Si: silicon with 2 Pt and 2 H added, in charge state −2, structure 7b733f | PBEsol | E − E_initial 0.63 eV